Q: What does DD-r²SCAN give for W substituting for Hf complexed with a vacant Zr site in ordered Hf0.5Zr0.5O2 [No. 7] (an ordered alloy, in its lowest form at each charge) (remark: the supercell may bias an open shell's anisotropy; not checked against measurements)?
A: The strain derivative of the defect formation energy, dE_f/dε, for biaxial tension in the (001) plane, q = -3, EF at the VBM is -42 meV/% and the strain coefficient of the formation energy for uniaxial stress along [100], tension positive, charge state q = -3, EF = VBM is 41 meV/%.

Task: estimate the ωB97X-D3(BJ) result for gaseous Si(CH2SiMe3)Cl3⁻ (doublet, anion of: trichloro(trimethylsilylmethyl)silane).
Answer: r(Si-C) (center to ligand) 1.877 angstrom, smallest silicon–chlorine internuclear separation (central atom to ligand) 2.122 angstrom, longest Si–Cl distance from the central atom to a ligand 2.293 angstrom, smallest C-Si-Cl angle (at the central atom) 95 degrees, largest C-Si-Cl angle (at the central atom) 105 degrees and smallest Cl-Si-Cl angle (at the central atom) 99 degrees

Task: estimate the optB88-vdW//rev-vdW-DF2 result for the reaction Al(hfac)I2* → AlI2* + hfac* on Al-terminated θ-CuAl2(001) (hfac: hexafluoroacetylacetonate) (remark: the same calculation in rev-vdW-DF2 missed its lab check; an adsorbate has partly split).
Answer: Ea from the adsorbed reactant 0.67 eV

Task: estimate the r2SCAN meta-GGA result for an O atom (of a hydroxyl; neighbours In at 2.17 Å (which has 6 O), In at 2.21 Å (6 O), In at 2.63 Å (5 O); H at 0.972 Å; 0.97 Å from the defect) at an O vacancy holding two H (charge +2; as one H on metal and a hydroxyl; the missing O was bonded to 2 In, 1 Ga and 1 Zn; nearest metals Zn at 2.0 Å, Ga at 2.1 Å, In at 2.5 Å, In at 2.9 Å and Ga at 3.2 Å) in amorphous In-Ga-Zn oxide (In:Ga:Zn = 1:2:1) (remark: such values missed their lab check; a learned potential made the glass).
Answer: ¹⁷O quadrupole coupling C_Q (eQV_zz/h) -6.18 MHz and η (EFG) 0.22

Q: What does r2SCAN meta-GGA give for the 48 Ga atoms in amorphous Ga-Zn-O with Ga:Zn = 2:1 (defect-free, quenched sample 1) (remark: not checked against measurements; a learned potential made the glass)?
A: The average initial-state chemical shift in Ga 1s binding energy for the 37 sites that are 4-fold coordinated by oxygen, referenced to the mean over all gallium sites is 0.02 eV and the average initial-state chemical shift in Ga 1s binding energy for the 11 sites that are 5-fold coordinated by oxygen, referenced to the mean over all gallium sites is -0.07 eV.

Task: estimate the r²SCAN+rVV10 result for one Br atom on free-standing monolayer h-BN with a single B vacancy (remark: r2SCAN+rVV10 missed the one such barrier measured).
Answer: transition-state energy for permeation relative to the free atom 0.53 eV, energy relative to ½ Br2 (at the transition state for passing through) 1.68 eV and energy relative to an adatom on the pristine sheet (at the transition state for passing through) 1.05 eV

Q: What does scalar-relativistic r²SCAN give for the Ne–La pair (neutral atoms, isolated) (lowest electronic state found, relative to the separate atoms) (remark: not checked against measurements; r2SCAN's free La atom has a configuration that isn't the lowest in CCSD(T))?
A: The pair interaction energy at an interatomic distance of 0.9 Å is 138.5 eV, the pair interaction energy at an interatomic distance of 1 Å is 87.35 eV, the pair interaction energy at an interatomic distance of 1.1 Å is 57.23 eV, the pair interaction energy at an interatomic distance of 1.2 Å is 38.87 eV, the pair interaction energy at an interatomic distance of 1.3 Å is 27.04 eV and the pair interaction energy at an interatomic distance of 1.4 Å is 18.97 eV.

Task: estimate the ωB97M-V//ωB97X-D3(BJ) result for the gas-phase ligand exchange Ni(acac)2 + BH3 → NiH(acac) + BH2OC(CH3)(CHC(CH3)(O)) (acac: acetylacetonate) (remark: not checked against measurements; a ground state's spin is unsure).
Answer: ΔrH(298 K) -7.0 kJ/mol, ΔG of reaction at 100 °C and 1 bar -16.4 kJ/mol, ΔG of reaction at 200 °C and 1 bar -19.8 kJ/mol, ΔG of reaction at 300 °C and 1 bar -23.3 kJ/mol and ΔG of reaction at 400 °C and 1 bar -26.9 kJ/mol

Task: estimate the r²SCAN+rVV10 result for one Mo adatom on 0.25 ML I/Cu(100) (remark: the added element's arrangement is assumed).
Answer: adatom–Cu bond length (shortest) at the lowest-barrier diffusion transition state 2.49 angstrom, adatom height at the transition state of the easiest hop, relative to the clean surface's outermost atom 0.10 angstrom, atoms-in-molecules (AIM) charge at the saddle point of the minimum-barrier hop 0.68 e and abs(μ_spin) on the adatom (Hirshfeld, easiest-hop saddle) 3.60 Bohr magnetons

Q: What does ωB97M-V//ωB97X-D3(BJ) give for the gas-phase dissociation GaH(NMe3)⁺ → Ga(NMe3)⁺ + H (remark: not checked against measurements)?
A: The D(0 K) is 0.88 eV.

Q: What does PBE0-D3(BJ) give for the gas-phase reaction InMe3(NH2Me) → InMe3 + MeNH2?
A: The In-L bond length in the reactant (L = leaving ligand, bound through N) is 2.411 angstrom, the total Mayer-Wiberg bond order to the leaving ligand is 0.33, the relaxed force constant of the bond that breaks is 59 N/m, the sum of Bader atomic charges over the leaving ligand in the reactant is 0.09 e and the non-ZPE-corrected dissociation energy to fragments in their unrelaxed geometries is 84 kJ/mol.

Q: What does r²SCAN+rVV10 give for SiMe3(OMe) adsorbed on bare anatase TiO2(101) (coverage 0.86 per nm², intact)?
A: The E_def,surf is 0.23 eV, the distortion energy of the adsorbate, E_dist,ads is 0.23 eV, the interaction energy between the deformed adsorbate and the deformed surface is -1.59 eV and the change in nonlocal dispersion energy on adsorption is -0.45 eV.

Q: What does RPBE on rescaled r²SCAN geometries give for a free-standing 0.85 nm diameter [2-1-10] nanowire of WC [P-6m2] (16 atoms per repeat, as W8C8) (remark: not checked against measurements)?
A: The excess energy with respect to bulk at 0 K is 1.135 eV/atom and the excess energy per unit nominal surface area at 0 K is 3.67 J/m².

Task: estimate the harmonic transition-state theory on optB88-vdW//rev-vdW-DF2 result for the step Ta(CH3)3Cl2* + Al* → Ta(CH3)3Cl* + AlCl* on Al3Ta(110) with Al termination (remark: the same calculation in rev-vdW-DF2 missed its lab check on barriers; the path may rise further; only an estimate, as no saddle converged).
Answer: common logarithm of the rate constant of the back reaction in s⁻¹ per site, at 300 °C and unit coverages 0.8

Q: What does rev-vdW-DF2//r²SCAN+rVV10 give for the ligand transfer F* + AlCl(CH3)2 → CH3* + AlFCl(CH3), which hands CH3 to a top Zr atom (originally bonded to 6 F; already with 2 CH3 in place of as many F) on β-ZrF4(100) (1.54 nm² cell) (remark: not checked against measurements; the ligand ends on another atom)?
A: The overall reaction energy, separated reactants to separated products is 1.20 eV and the energy of the desorbed gaseous product relative to its adsorbed state is 0.57 eV.

Q: What does rev-vdW-DF2 give for Al in place of one Mo atom 1.5 Å below the Si-terminated Mo3Si(110) surface (remark: this method missed its lab check on pure metals)?
A: The substitutional energy of Al at the Mo site (μ_Al and μ_Mo from the pure solids) is 0.53 eV and the E_segr from a like site at 4.1 Å depth to this site (negative if exothermic) is -0.21 eV.

Task: estimate the GGA-PBEsol result for ScNiSi3 [No. 65] (r2SCAN structure, axes c < a < b).
Answer: (ρ₀λ)_a, constant mean free path 14.5 ×10⁻¹⁶ Ω m², product of bulk resistivity and electron mean free path for current along b, with constant mean free path 44.2 ×10⁻¹⁶ Ω m², c-axis ρ₀λ figure of merit in the constant-mean-free-path approximation 15.2 ×10⁻¹⁶ Ω m² and ρλ product (constant mean free path, from the direction-averaged conductivity) 19.0 ×10⁻¹⁶ Ω m²

Q: What does GGA-PBEsol give for the Σ3 (110) twist grain boundary in rock-salt TiN (remark: not checked against measurements)?
A: The interfacial energy of the grain boundary is 2.748 J/m².

Task: estimate the RPBE//r²SCAN+rVV10 result for the ligand transfer F* + AlCl(CH3)2 → CH3* + AlFCl(CH3), which hands CH3 to a top Al atom (originally bonded to 4 F and 2 O) on amorphous AlOF (1.39 nm² cell) (remark: not checked against measurements; one site of one small amorphous model; other bonds change too; the starting site has a lower form).
Answer: binding energy of the reactant on the surface before reaction (negative if bound) -1.09 eV

Q: What does ωB97M-V//ωB97X-D3(BJ) give for the gas-phase ion-pair formation e⁻ + SiMe3(nPr) → SiMe3⁺ + nPr⁻ + e⁻ (remark: not checked against measurements)?
A: The 0 K thermochemical limit for the reaction is 9.99 eV.

Task: estimate the RPBE + defect scattering theory result for interstitial Cl in Mo [Im-3m].
Answer: residual resistivity increase per at.% of defects, dilute limit 12.1 μΩ cm per at.%

Task: estimate the HSE06 + Boltzmann transport with a constant mean free path result for Y3NiAl3Ge2 [P-62m] (r2SCAN structure) (remark: the same calculation in r2SCAN missed its lab check).
Answer: Hall carrier density at 295 K from the absolute value of the average Hall coefficient 18.7 ×10²² cm⁻³ and μH/λ at 295 K (mean free path λ in nm) 0.150 cm²/Vs

Q: What does CCSD(T)//PBE0-D3(BJ) give for the gas-phase reaction InH3(PMe3) → InH3 + PMe3?
A: The bond dissociation enthalpy at 298 K is 82.3 kJ/mol.

Task: estimate the transition-state theory on ωB97M-V//r²SCAN+rVV10 result for the reaction [C7H5O2]* + Ru(tmm)(CO)3 → [C7H5O2]Ru(tmm)(CO)2* + CO (Ru(tmm)(CO)3 = tricarbonyl(trimethylenemethane)ruthenium) at a full inhibitor layer of benzoic acid (bound by PhCOOH + NH2* → C7H5O2* + NH3; 4.3 per nm²) on a-Si3N4 surface bearing 4.3 NH2 groups and 4.3 NH groups per nm² (1.16 nm² cell, gas at 10 Pa) (remark: not checked against measurements; from a constrained structure, not a true saddle; its edge-sharing tetrahedra may be unusually reactive; one patch of a glass that a learned potential made; the final products' energy is unknown; the slab has a lower form; with estimated vibrations).
Answer: log10 of the net rate per site in s⁻¹ at 150 °C, ignoring competing reactions -58.6, log10 of the net rate per site in s⁻¹ at 250 °C, ignoring competing reactions -47.4 and log10 of the net rate per site in s⁻¹ at 350 °C, ignoring competing reactions -39.8